First-principles data

amorphous InGaZnO4 of low density (5.53 g/cm³), In atom (with a share of the trapped electrons; neighbours O at 2.12, 2.18, 2.25 and 2.41 Å; nearest metal In at 2.84 Å; 1.97 Å from the defect) at an O vacancy with one H 2.5 Å away (charge -1; as H on metal; the missing O was bonded to 4 In; the metals nearest to the vacant site are In at 1.9 Å, In at 2.0 Å, In at 2.5 Å, In at 2.7 Å and Ga at 3.6 Å) | HSE06 on r²SCAN geometries (remark: such values missed their lab check, which had only other elements; a learned potential made the glass; metals trap two of the electrons, and in HSE06 such forms are almost never as stable as charge +1; includes a lasting rearrangement of the glass) | ¹¹⁵In quadrupole coupling C_Q (eQV_zz/h) -279 MHz | quadrupole asymmetry parameter η 0.86
amorphous phase of In-Ga-Zn-O with 2:1:3 cation stoichiometry, In atom (bonded to 6 O; 2.70 Å from the defect) at interstitial H (charge +1; as a hydroxyl; nearest metals Ga at 2.4 Å, Zn at 2.6 Å, Zn at 2.7 Å, In at 2.7 Å and Ga at 3.0 Å) | r²SCAN (remark: such values missed their lab check, which had only other elements; a learned potential made the glass) | ¹¹⁵In quadrupole coupling C_Q (eQV_zz/h) -191 MHz | quadrupole asymmetry parameter η 0.45
amorphous In-Ga-Zn oxide (In:Ga:Zn = 5:1:6), In atom (bonded to 4 O; to 5 O without the defect; 2.48 Å from the defect) at an O vacancy holding two H (charge 0; as one H on metal and a hydroxyl; the missing O was bonded to 2 In and 1 Ga; nearest metals Ga at 1.9 Å, In at 2.3 Å, In at 2.5 Å, Zn at 3.2 Å and Zn at 3.8 Å) | LAK on r²SCAN geometries (remark: such values missed their lab check, which had only other elements; a learned potential made the glass; it may ionize in a larger cell) | ¹¹⁵In quadrupole coupling C_Q (eQV_zz/h) -358 MHz
amorphous In2O3, In atom (bonded to 6 O at 2.13 to 2.23 Å) (the higher in coupling of 2 such), defect-free, quenched sample 6 | LAK on r²SCAN geometries (remark: such values missed their lab check, which had only other elements; a learned potential made the glass) | ¹¹⁵In quadrupole coupling C_Q (eQV_zz/h) 151 MHz
amorphous indium-gallium oxide (2:1 In:Ga), In atom (bonded to 5 O; 3.79 Å from the defect) at an O vacancy holding two H (charge +2; as one H on metal and a hydroxyl; the missing O was bonded to 2 In and 1 Ga; nearest metals Ga at 1.9 Å, In at 2.2 Å, In at 2.2 Å, In at 3.4 Å and In at 3.7 Å) | HSE06 on r²SCAN geometries (remark: such values missed their lab check, which had only other elements; a learned potential made the glass; the sign means little, as η is near 1) | ¹¹⁵In quadrupole coupling C_Q (eQV_zz/h) 374 MHz
amorphous In-Zn oxide (In:Zn = 2:1), In atom (bonded to 5 O; 3.17 Å from the defect) at interstitial H (charge -1; as a hydroxyl; nearest metals Zn at 2.5 Å, In at 2.5 Å, Zn at 2.5 Å, In at 2.9 Å and Zn at 3.1 Å) | HSE06 on r²SCAN geometries (remark: such values missed their lab check, which had only other elements; a learned potential made the glass; it may ionize in a larger cell; metals trap two of the electrons, and in HSE06 such forms are almost never as stable as charge +1) | ¹¹⁵In quadrupole coupling C_Q (eQV_zz/h) 132 MHz
amorphous phase of In-Ga-Zn-O with 3:1:1 cation stoichiometry, In atom (with a share of the trapped electrons; neighbours O at 2.12, 2.19, 2.21, 2.27 and 2.34 Å; nearest metal In at 2.93 Å; 2.08 Å from the defect) at an O vacancy (charge 0; the missing O was bonded to 3 In and 1 Zn; nearest metals In at 2.0 Å, In at 2.1 Å, Zn at 2.5 Å, In at 2.7 Å and Zn at 2.9 Å) | LAK on r²SCAN geometries (remark: such values missed their lab check, which had only other elements; a learned potential made the glass; it may ionize in a larger cell) | ¹¹⁵In quadrupole coupling C_Q (eQV_zz/h) -151 MHz | quadrupole asymmetry parameter η 0.11
amorphous In-Ga oxide (In:Ga = 1:1), In atom (bonded to 6 O; 3.10 Å from the defect) at an O vacancy holding two H (charge 0; as two H on metals; the missing O was bonded to 2 In and 1 Ga; nearest metals Ga at 1.7 Å, In at 2.2 Å, In at 2.2 Å, In at 3.6 Å and Ga at 3.7 Å) | HSE06 on r²SCAN geometries (remark: such values missed their lab check, which had only other elements; a learned potential made the glass) | ¹¹⁵In quadrupole coupling C_Q (eQV_zz/h) 214 MHz
amorphous indium-zinc oxide (5:1 In:Zn), In atom (bonded to 5 O at 2.02 to 2.23 Å), quenched structure 6, no defects | r²SCAN with semicore states (remark: such values missed their lab check, which had only other elements; a learned potential made the glass) | ¹¹⁵In quadrupole coupling C_Q (eQV_zz/h) 174 MHz
amorphous phase of In-Ga-Zn-O with 1:4:1 cation stoichiometry, In atom (neighbours O at 2.04, 2.09, 2.18, 2.19 and 2.33 Å; nearest metal Zn at 3.15 Å; 2.38 Å from the defect) at an O vacancy (charge +2; the missing O was bonded to 1 In, 1 Ga and 1 Zn; nearest metals Zn at 2.2 Å, In at 2.4 Å, Ga at 2.7 Å, Ga at 3.2 Å and Ga at 3.8 Å) | HSE06 on r²SCAN geometries (remark: such values missed their lab check, which had only other elements; a learned potential made the glass) | ¹¹⁵In quadrupole coupling C_Q (eQV_zz/h) -369 MHz | quadrupole asymmetry parameter η 0.80
amorphous indium-gallium oxide (1:2 In:Ga), In atom (with a share of the trapped electrons; neighbours O at 2.13, 2.15, 2.16 and 2.18 Å; nearest metal Ga at 2.55 Å; 2.09 Å from the defect) at an O vacancy (charge 0; the missing O was bonded to 2 In and 1 Ga; nearest metals Ga at 1.4 Å, In at 2.1 Å, In at 2.5 Å, Ga at 2.9 Å and Ga at 3.3 Å) | LAK on r²SCAN geometries (remark: such values missed their lab check, which had only other elements; a learned potential made the glass; the sign means little, as η is near 1) | ¹¹⁵In quadrupole coupling C_Q (eQV_zz/h) -254 MHz | quadrupole asymmetry parameter η 0.95
amorphous indium-gallium oxide (3:1 In:Ga), In atom (bonded to 5 O; to 6 O without the defect; 2.58 Å from the defect) at an O vacancy (charge 0; the missing O was bonded to 4 In; nearest metals In at 1.8 Å, In at 2.0 Å, In at 2.4 Å, In at 2.6 Å and In at 3.3 Å) | LAK on r²SCAN geometries (remark: such values missed their lab check, which had only other elements; a learned potential made the glass; it may ionize in a larger cell; the sign means little, as η is near 1) | ¹¹⁵In quadrupole coupling C_Q (eQV_zz/h) -154 MHz
amorphous phase of In-Ga-Zn-O with 5:1:3 cation stoichiometry, In atom (bonded to 6 O; 2.68 Å from the defect) at interstitial H (charge +1; as a hydroxyl; nearest metals Zn at 2.6 Å, In at 2.6 Å, In at 2.7 Å, In at 2.7 Å and In at 2.8 Å) | HSE06 on r²SCAN geometries (remark: such values missed their lab check, which had only other elements; a learned potential made the glass) | ¹¹⁵In quadrupole coupling C_Q (eQV_zz/h) 125 MHz
amorphous phase of In-Ga-Zn-O with 3:2:1 cation stoichiometry, In atom (bonded to 5 O; 3.11 Å from the defect) at interstitial H (charge -1; as a hydroxyl; nearest metals Ga at 2.5 Å, In at 2.6 Å, Zn at 2.6 Å, Zn at 3.0 Å and In at 3.1 Å) | r²SCAN (remark: such values missed their lab check, which had only other elements; a learned potential made the glass; it may ionize in a larger cell; metals trap two of the electrons, and in HSE06 such forms are almost never as stable as charge +1; includes a lasting rearrangement of the glass) | ¹¹⁵In quadrupole coupling C_Q (eQV_zz/h) -174 MHz | quadrupole asymmetry parameter η 0.74